Relaxed structures from a DFT study of HI adsorbed on Mo(110) precovered with 2.3 (EtCp) per nm²

They can include metastable forms and reference structures, such as a clean host or a free molecule. Learned potentials proposed many of the starting structures, and made any amorphous part.

A slab (C28H37IMo100), relaxed in rev-vdW-DF2 with the first 50 atoms held:
166
Lattice="13.6343 0 0 -4.5448 12.8545 0 0 0 25" pbc="T T F"
Mo 0 0 6
Mo 2.727 0 6
Mo 5.454 0 6
Mo 8.181 0 6
Mo 10.907 0 6
Mo -0.909 2.571 6
Mo 1.818 2.571 6
Mo 4.545 2.571 6
Mo 7.272 2.571 6
Mo 9.998 2.571 6
Mo -1.818 5.142 6
Mo 0.909 5.142 6
Mo 3.636 5.142 6
Mo 6.363 5.142 6
Mo 9.089 5.142 6
Mo -2.727 7.713 6
Mo 0 7.713 6
Mo 2.727 7.713 6
Mo 5.454 7.713 6
Mo 8.181 7.713 6
Mo -3.636 10.284 6
Mo -0.909 10.284 6
Mo 1.818 10.284 6
Mo 4.545 10.284 6
Mo 7.272 10.284 6
Mo 0.909 1.286 8.226
Mo 3.636 1.286 8.226
Mo 6.363 1.286 8.226
Mo 9.089 1.286 8.226
Mo 11.816 1.286 8.226
Mo 0 3.856 8.226
Mo 2.727 3.856 8.226
Mo 5.454 3.856 8.226
Mo 8.181 3.856 8.226
Mo 10.907 3.856 8.226
Mo -0.909 6.427 8.226
Mo 1.818 6.427 8.226
Mo 4.545 6.427 8.226
Mo 7.272 6.427 8.226
Mo 9.999 6.427 8.226
Mo -1.818 8.998 8.226
Mo 0.909 8.998 8.226
Mo 3.636 8.998 8.226
Mo 6.363 8.998 8.226
Mo 9.089 8.998 8.226
Mo -2.727 11.569 8.226
Mo 0 11.569 8.226
Mo 2.727 11.569 8.226
Mo 5.454 11.569 8.226
Mo 8.181 11.569 8.226
Mo 0.008 0.005 10.426
Mo 5.473 0.016 10.444
Mo 4.524 2.566 10.444
Mo 9.991 2.569 10.44
Mo 3.639 5.11 10.441
Mo -1.804 5.16 10.442
Mo 0.021 7.719 10.423
Mo 5.461 7.708 10.407
Mo -0.916 10.273 10.44
Mo 7.257 10.269 10.448
Mo 8.2 0.003 10.456
Mo 1.811 2.558 10.465
Mo 7.253 2.606 10.456
Mo 12.715 2.579 10.47
Mo 0.924 5.141 10.454
Mo 9.109 5.125 10.481
Mo 6.367 5.162 10.469
Mo 2.739 7.698 10.457
Mo 8.198 7.699 10.482
Mo 10.899 7.724 10.473
Mo 1.804 10.291 10.454
Mo 4.52 10.286 10.46
Mo 9.975 10.299 10.472
Mo -1.806 12.833 10.47
Mo 6.381 12.843 10.469
Mo 9.111 1.27 12.539
Mo 11.826 1.282 12.532
Mo 0.928 8.946 12.534
Mo -1.809 9.013 12.53
Mo -2.746 11.56 12.541
Mo 6.338 1.239 12.612
Mo 0.93 1.296 12.553
Mo 8.178 3.816 12.582
Mo -0.89 6.396 12.609
Mo 1.83 6.399 12.591
Mo 7.255 6.369 12.602
Mo 4.549 6.504 12.635
Mo 3.597 9.025 12.575
Mo 6.361 9.036 12.596
Mo 3.676 1.229 12.676
Mo 5.464 3.842 12.722
Mo 10.896 3.836 12.718
Mo -0.012 3.882 12.703
Mo 2.771 3.891 12.658
Mo -0.017 11.511 12.69
Mo 5.461 11.538 12.708
Mo 2.718 11.603 12.708
Mo 8.217 11.6 12.714
Mo 10.077 6.438 12.762
Mo 9.01 8.97 12.757
H 9.536 7.71 14.026
C 3.308 5.422 14.517
C 5.671 5.645 14.543
C 6.441 0.068 14.634
C 5.197 0.92 14.643
C 3.935 4.039 14.649
C -0.737 5.237 14.638
C -1.957 6.12 14.646
C 7.439 9.33 14.637
C 6.223 10.219 14.617
C -1.247 3.841 14.716
C 10.502 5.218 14.746
C 4.411 6.417 14.747
C 1.421 11.515 14.713
C 6.733 11.611 14.716
C -0.492 12.838 14.725
C 5.393 4.22 14.82
C 8.606 10.227 14.769
H 8.334 2.723 14.881
C 10.945 3.846 14.941
C -0.021 11.476 14.91
C 8.171 11.601 14.94
H 6.611 6.068 14.972
H 3.307 9.053 14.989
H 3.086 0.282 15.147
H 2.382 5.626 15.079
H 2.035 10.721 15.149
H 6.13 12.421 15.144
H -0.646 3.038 15.158
H 3.438 3.261 15.239
H 9.576 5.563 15.236
H 5.374 9.928 15.242
H 9.531 9.889 15.247
H 7.276 0.385 15.266
H 5.197 1.804 15.282
H 0.104 5.53 15.274
H -1.945 7.017 15.275
H 7.432 8.424 15.265
H -0.318 9.44 15.508
H -1.797 10.4 15.452
H 13.111 0.757 15.582
H 5.983 3.67 15.557
H -3.66 12.55 15.595
H 10.614 1.852 15.652
C -0.731 10.439 15.745
H 2.221 7.909 15.806
C 8.894 12.585 15.825
C 8.75 2.947 15.894
C 10.27 2.877 15.882
C 4.351 7.377 15.912
C 3.213 8.385 15.876
H 5.321 7.893 15.99
H 8.396 3.942 16.21
H 8.324 2.203 16.586
H 4.279 6.778 16.843
H 3.223 9.029 16.77
H 10.633 3.108 16.904
I 8.253 6.805 17.189
C -0.614 10.716 17.25
C 8.664 12.29 17.314
H -1.05 11.694 17.506
H 0.44 10.723 17.569
H 8.994 11.272 17.57
H 7.596 12.367 17.569
H -1.143 9.945 17.829
H 0.126 0.148 17.945

A slab (C28H37IMo100), relaxed in rev-vdW-DF2 with the first 50 atoms held:
166
Lattice="13.6343 0 0 -4.5448 12.8545 0 0 0 25" pbc="T T F"
Mo 0 0 6
Mo 2.727 0 6
Mo 5.454 0 6
Mo 8.181 0 6
Mo 10.907 0 6
Mo -0.909 2.571 6
Mo 1.818 2.571 6
Mo 4.545 2.571 6
Mo 7.272 2.571 6
Mo 9.998 2.571 6
Mo -1.818 5.142 6
Mo 0.909 5.142 6
Mo 3.636 5.142 6
Mo 6.363 5.142 6
Mo 9.089 5.142 6
Mo -2.727 7.713 6
Mo 0 7.713 6
Mo 2.727 7.713 6
Mo 5.454 7.713 6
Mo 8.181 7.713 6
Mo -3.636 10.284 6
Mo -0.909 10.284 6
Mo 1.818 10.284 6
Mo 4.545 10.284 6
Mo 7.272 10.284 6
Mo 0.909 1.286 8.226
Mo 3.636 1.286 8.226
Mo 6.363 1.286 8.226
Mo 9.089 1.286 8.226
Mo 11.816 1.286 8.226
Mo 0 3.856 8.226
Mo 2.727 3.856 8.226
Mo 5.454 3.856 8.226
Mo 8.181 3.856 8.226
Mo 10.907 3.856 8.226
Mo -0.909 6.427 8.226
Mo 1.818 6.427 8.226
Mo 4.545 6.427 8.226
Mo 7.272 6.427 8.226
Mo 9.999 6.427 8.226
Mo -1.818 8.998 8.226
Mo 0.909 8.998 8.226
Mo 3.636 8.998 8.226
Mo 6.363 8.998 8.226
Mo 9.089 8.998 8.226
Mo -2.727 11.569 8.226
Mo 0 11.569 8.226
Mo 2.727 11.569 8.226
Mo 5.454 11.569 8.226
Mo 8.181 11.569 8.226
Mo 0.008 0.009 10.424
Mo 5.474 0.015 10.444
Mo 4.523 2.568 10.449
Mo 9.991 2.564 10.44
Mo 3.639 5.112 10.444
Mo -1.805 5.164 10.443
Mo 0.021 7.722 10.423
Mo 5.459 7.706 10.407
Mo -0.916 10.272 10.441
Mo 7.258 10.264 10.446
Mo 8.201 0 10.459
Mo 1.81 2.561 10.469
Mo 7.254 2.603 10.453
Mo 12.711 2.584 10.476
Mo 0.923 5.142 10.457
Mo 9.111 5.128 10.477
Mo 6.361 5.16 10.465
Mo -2.734 7.73 10.466
Mo 2.741 7.698 10.46
Mo 8.196 7.691 10.468
Mo 1.803 10.294 10.456
Mo 4.522 10.286 10.461
Mo 9.975 10.294 10.473
Mo -1.804 12.835 10.47
Mo 6.384 12.839 10.472
Mo 9.115 1.268 12.542
Mo 11.826 1.283 12.54
Mo 0.92 8.945 12.534
Mo -1.834 9.007 12.545
Mo -2.741 11.567 12.537
Mo 6.341 1.238 12.614
Mo 0.927 1.299 12.554
Mo 8.174 3.809 12.573
Mo -0.896 6.399 12.601
Mo 1.829 6.399 12.591
Mo 7.285 6.373 12.59
Mo 4.562 6.511 12.643
Mo 3.6 9.028 12.569
Mo 6.374 9.039 12.585
Mo 3.676 1.228 12.678
Mo 5.468 3.848 12.723
Mo 10.884 3.832 12.73
Mo -0.022 3.883 12.712
Mo 2.765 3.892 12.663
Mo 10.04 6.435 12.722
Mo 9.04 8.97 12.712
Mo -0.016 11.506 12.699
Mo 5.466 11.533 12.72
Mo 2.725 11.598 12.713
Mo 8.217 11.607 12.712
C 3.3 5.425 14.525
C 6.448 0.084 14.638
C 5.199 0.927 14.645
C -0.753 5.264 14.642
C 5.658 5.639 14.563
C -1.956 6.173 14.637
C 7.463 9.272 14.626
C 6.251 10.172 14.63
C -1.285 3.877 14.728
C 3.921 4.04 14.651
C 10.492 5.285 14.732
C 8.639 10.174 14.733
C 1.438 11.528 14.717
C 6.767 11.561 14.733
C -0.485 12.839 14.728
C 5.383 4.209 14.826
C 4.405 6.42 14.759
C 10.903 3.902 14.946
H 6.608 6.063 14.947
C -0.005 11.479 14.914
C 8.21 11.552 14.93
H 8.24 2.906 14.997
H 3.27 9.034 15.04
H 2.375 5.63 15.087
H 9.609 9.844 15.127
H 3.093 0.279 15.151
H -0.7 3.07 15.186
H 3.42 3.261 15.238
H 9.547 5.641 15.161
H -1.919 7.08 15.249
H 7.425 8.357 15.227
H 5.399 9.882 15.25
H 2.058 10.739 15.152
H 6.17 12.366 15.177
H 7.284 0.407 15.268
H 5.191 1.813 15.282
H 0.093 5.551 15.274
H 13.165 0.709 15.54
H -0.276 9.448 15.538
H -1.765 10.389 15.473
H 10.487 1.92 15.644
H 5.96 3.643 15.562
H -3.614 12.495 15.579
C -0.7 10.444 15.764
C 8.939 12.539 15.807
C 10.222 2.959 15.911
C 4.342 7.365 15.936
H 2.211 7.876 15.866
C 3.196 8.366 15.926
C 8.707 3.103 15.989
H 5.303 7.904 15.998
H 8.407 4.111 16.315
H 8.276 2.38 16.698
H 3.211 9.003 16.825
H 10.646 3.14 16.92
H 4.281 6.756 16.863
H 8.832 8.872 16.897
C -0.583 10.74 17.266
C 8.708 12.29 17.304
H -1.034 11.714 17.511
H 7.635 12.336 17.549
H 0.471 10.769 17.58
H 9.081 11.299 17.605
H 0.139 0.19 17.913
I 9.43 7.685 17.853
H -1.097 9.968 17.858

A slab (C28H37IMo100), relaxed in rev-vdW-DF2 with the first 50 atoms held:
166
Lattice="13.6343 0 0 -4.5448 12.8545 0 0 0 25" pbc="T T F"
Mo 0 0 6
Mo 2.727 0 6
Mo 5.454 0 6
Mo 8.181 0 6
Mo 10.907 0 6
Mo -0.909 2.571 6
Mo 1.818 2.571 6
Mo 4.545 2.571 6
Mo 7.272 2.571 6
Mo 9.998 2.571 6
Mo -1.818 5.142 6
Mo 0.909 5.142 6
Mo 3.636 5.142 6
Mo 6.363 5.142 6
Mo 9.089 5.142 6
Mo -2.727 7.713 6
Mo 0 7.713 6
Mo 2.727 7.713 6
Mo 5.454 7.713 6
Mo 8.181 7.713 6
Mo -3.636 10.284 6
Mo -0.909 10.284 6
Mo 1.818 10.284 6
Mo 4.545 10.284 6
Mo 7.272 10.284 6
Mo 0.909 1.286 8.226
Mo 3.636 1.286 8.226
Mo 6.363 1.286 8.226
Mo 9.089 1.286 8.226
Mo 11.816 1.286 8.226
Mo 0 3.856 8.226
Mo 2.727 3.856 8.226
Mo 5.454 3.856 8.226
Mo 8.181 3.856 8.226
Mo 10.907 3.856 8.226
Mo -0.909 6.427 8.226
Mo 1.818 6.427 8.226
Mo 4.545 6.427 8.226
Mo 7.272 6.427 8.226
Mo 9.999 6.427 8.226
Mo -1.818 8.998 8.226
Mo 0.909 8.998 8.226
Mo 3.636 8.998 8.226
Mo 6.363 8.998 8.226
Mo 9.089 8.998 8.226
Mo -2.727 11.569 8.226
Mo 0 11.569 8.226
Mo 2.727 11.569 8.226
Mo 5.454 11.569 8.226
Mo 8.181 11.569 8.226
Mo 0.008 0.009 10.425
Mo 5.474 0.015 10.444
Mo 4.523 2.568 10.448
Mo 9.991 2.564 10.44
Mo 3.639 5.112 10.444
Mo -1.805 5.164 10.442
Mo 0.022 7.722 10.423
Mo 5.46 7.706 10.407
Mo -0.916 10.272 10.442
Mo 7.258 10.264 10.447
Mo 8.201 -0.001 10.458
Mo 1.81 2.561 10.469
Mo 7.254 2.603 10.452
Mo 12.711 2.584 10.477
Mo 0.924 5.141 10.457
Mo 9.112 5.128 10.477
Mo 6.361 5.16 10.465
Mo -2.734 7.73 10.466
Mo 2.741 7.698 10.46
Mo 8.196 7.692 10.469
Mo 1.803 10.294 10.456
Mo 4.523 10.286 10.461
Mo 9.975 10.294 10.473
Mo -1.804 12.834 10.47
Mo 6.384 12.839 10.472
Mo 9.115 1.268 12.541
Mo 11.826 1.282 12.541
Mo 0.921 8.945 12.534
Mo -1.834 9.007 12.544
Mo -2.741 11.566 12.538
Mo 6.341 1.238 12.613
Mo 0.926 1.298 12.554
Mo 8.174 3.808 12.572
Mo -0.896 6.399 12.599
Mo 1.829 6.398 12.592
Mo 7.286 6.373 12.592
Mo 4.563 6.512 12.643
Mo 3.6 9.027 12.568
Mo 6.375 9.038 12.59
Mo 3.676 1.228 12.678
Mo 5.468 3.847 12.722
Mo 10.885 3.831 12.73
Mo -0.021 3.883 12.713
Mo 2.766 3.892 12.663
Mo 10.036 6.434 12.717
Mo 9.038 8.972 12.716
Mo -0.016 11.506 12.7
Mo 5.466 11.532 12.719
Mo 2.725 11.598 12.713
Mo 8.218 11.608 12.713
C 3.302 5.425 14.526
C 6.449 0.084 14.637
C 5.201 0.929 14.645
C -0.752 5.268 14.644
C 5.659 5.642 14.562
C -1.954 6.176 14.633
C 7.468 9.281 14.63
C 6.251 10.176 14.63
C -1.283 3.88 14.729
C 3.925 4.04 14.651
C 10.492 5.286 14.724
C 8.64 10.186 14.729
C 1.437 11.528 14.716
C 6.762 11.566 14.732
C -0.484 12.842 14.728
C 5.386 4.212 14.825
C 4.405 6.421 14.759
C 10.903 3.903 14.944
H 6.609 6.069 14.946
C -0.006 11.481 14.913
C 8.206 11.561 14.929
H 8.246 2.893 15
H 3.272 9.04 15.042
H 2.377 5.628 15.09
H 9.532 5.634 15.126
H 3.094 0.284 15.152
H -0.699 3.075 15.189
H 3.425 3.261 15.238
H -1.908 7.096 15.227
H 5.399 9.884 15.249
H 9.589 9.854 15.167
H 2.056 10.739 15.152
H 6.163 12.371 15.173
H 7.285 0.407 15.267
H 5.195 1.815 15.281
H 0.094 5.556 15.276
H 7.447 8.382 15.256
H -0.286 9.452 15.54
H -1.769 10.403 15.489
H 13.117 0.706 15.607
H 5.965 3.646 15.56
H -3.628 12.538 15.556
H 10.498 1.925 15.657
C -0.701 10.451 15.769
C 8.933 12.537 15.818
C 10.226 2.964 15.916
C 4.342 7.368 15.935
H 2.21 7.877 15.857
C 3.195 8.367 15.924
C 8.71 3.098 15.991
H 5.302 7.908 15.994
H 8.403 4.106 16.312
H 8.283 2.376 16.704
H 3.205 9.001 16.825
H 10.647 3.156 16.924
H 4.282 6.76 16.862
C -0.567 10.747 17.27
C 8.759 12.21 17.308
H 9.156 11.209 17.536
H -1.012 11.723 17.519
I 9.775 7.465 17.58
H 0.491 10.773 17.572
H 7.695 12.226 17.593
H 0.202 0.085 17.937
H -1.076 9.976 17.868
H 9.056 8.301 18.783

A slab (C28H37IMo100), relaxed in rev-vdW-DF2 with the first 50 atoms held:
166
Lattice="13.6343 0 0 -4.5448 12.8545 0 0 0 25" pbc="T T F"
Mo 0 0 6
Mo 2.727 0 6
Mo 5.454 0 6
Mo 8.181 0 6
Mo 10.907 0 6
Mo -0.909 2.571 6
Mo 1.818 2.571 6
Mo 4.545 2.571 6
Mo 7.272 2.571 6
Mo 9.998 2.571 6
Mo -1.818 5.142 6
Mo 0.909 5.142 6
Mo 3.636 5.142 6
Mo 6.363 5.142 6
Mo 9.089 5.142 6
Mo -2.727 7.713 6
Mo 0 7.713 6
Mo 2.727 7.713 6
Mo 5.454 7.713 6
Mo 8.181 7.713 6
Mo -3.636 10.284 6
Mo -0.909 10.284 6
Mo 1.818 10.284 6
Mo 4.545 10.284 6
Mo 7.272 10.284 6
Mo 0.909 1.286 8.226
Mo 3.636 1.286 8.226
Mo 6.363 1.286 8.226
Mo 9.089 1.286 8.226
Mo 11.816 1.286 8.226
Mo 0 3.856 8.226
Mo 2.727 3.856 8.226
Mo 5.454 3.856 8.226
Mo 8.181 3.856 8.226
Mo 10.907 3.856 8.226
Mo -0.909 6.427 8.226
Mo 1.818 6.427 8.226
Mo 4.545 6.427 8.226
Mo 7.272 6.427 8.226
Mo 9.999 6.427 8.226
Mo -1.818 8.998 8.226
Mo 0.909 8.998 8.226
Mo 3.636 8.998 8.226
Mo 6.363 8.998 8.226
Mo 9.089 8.998 8.226
Mo -2.727 11.569 8.226
Mo 0 11.569 8.226
Mo 2.727 11.569 8.226
Mo 5.454 11.569 8.226
Mo 8.181 11.569 8.226
Mo 0.008 0.009 10.425
Mo 5.474 0.015 10.445
Mo 4.523 2.568 10.449
Mo 9.991 2.564 10.44
Mo 3.639 5.112 10.444
Mo -1.805 5.163 10.441
Mo 0.022 7.722 10.423
Mo 5.46 7.706 10.407
Mo -0.916 10.272 10.442
Mo 7.258 10.264 10.448
Mo 8.201 -0.001 10.458
Mo 1.81 2.561 10.469
Mo 7.254 2.603 10.452
Mo 12.711 2.584 10.477
Mo 0.924 5.141 10.457
Mo 9.112 5.128 10.477
Mo 6.361 5.16 10.465
Mo -2.734 7.731 10.465
Mo 2.741 7.698 10.46
Mo 8.195 7.692 10.469
Mo 1.803 10.294 10.456
Mo 4.523 10.286 10.462
Mo 9.975 10.294 10.473
Mo -1.804 12.834 10.47
Mo 6.384 12.839 10.472
Mo 9.115 1.267 12.541
Mo 11.825 1.282 12.541
Mo 0.921 8.946 12.534
Mo -1.834 9.007 12.544
Mo -2.741 11.566 12.539
Mo 6.341 1.239 12.613
Mo 0.926 1.298 12.555
Mo 8.174 3.808 12.571
Mo -0.895 6.399 12.596
Mo 1.829 6.397 12.591
Mo 7.285 6.373 12.592
Mo 4.563 6.512 12.643
Mo 3.6 9.027 12.569
Mo 6.375 9.037 12.589
Mo 3.676 1.228 12.678
Mo 5.467 3.847 12.723
Mo 10.886 3.83 12.731
Mo -0.022 3.882 12.714
Mo 2.765 3.892 12.663
Mo 10.036 6.434 12.716
Mo 9.037 8.97 12.717
Mo -0.015 11.506 12.699
Mo 5.466 11.532 12.719
Mo 2.725 11.598 12.713
Mo 8.218 11.607 12.713
C 3.3 5.424 14.526
C 6.449 0.086 14.637
C 5.198 0.927 14.645
C -0.753 5.274 14.645
C 5.657 5.642 14.563
C -1.954 6.184 14.631
C 7.467 9.277 14.631
C 6.251 10.174 14.629
C -1.285 3.887 14.731
C 3.923 4.039 14.651
C 10.492 5.293 14.725
C 8.64 10.18 14.731
C 1.441 11.529 14.715
C 6.764 11.564 14.732
C -0.484 12.837 14.73
C 5.385 4.211 14.826
C 4.403 6.42 14.759
C 10.9 3.909 14.944
H 6.606 6.069 14.948
C -0.002 11.478 14.914
C 8.207 11.555 14.931
H 8.245 2.894 15.001
H 3.261 9.032 15.039
H 2.375 5.627 15.089
H 9.522 5.644 15.102
H 3.094 0.276 15.154
H -0.701 3.082 15.193
H 3.424 3.26 15.238
H -1.907 7.106 15.22
H 9.587 9.846 15.171
H 5.398 9.884 15.249
H 2.062 10.741 15.151
H 6.165 12.37 15.174
H 7.284 0.41 15.267
H 5.19 1.813 15.281
H 0.093 5.562 15.276
H 7.443 8.379 15.256
H -0.28 9.445 15.527
H -1.763 10.398 15.492
H 13.126 0.701 15.603
H 5.963 3.646 15.561
H -3.624 12.526 15.559
H 10.497 1.932 15.662
C -0.692 10.443 15.766
C 8.936 12.531 15.818
C 10.223 2.972 15.918
C 4.338 7.367 15.935
H 2.205 7.87 15.862
C 3.188 8.363 15.924
C 8.707 3.104 15.991
H 5.297 7.908 15.995
H 8.397 4.113 16.306
H 8.28 2.386 16.708
H 3.199 9 16.823
H 10.644 3.165 16.927
H 10.285 6.485 16.911
H 4.279 6.758 16.863
C -0.548 10.726 17.268
C 8.756 12.21 17.309
H 9.146 11.207 17.541
H -0.987 11.702 17.528
H 0.512 10.743 17.565
H 7.692 12.231 17.59
H 0.201 0.083 17.938
I 9.57 7.606 17.867
H -1.059 9.953 17.863
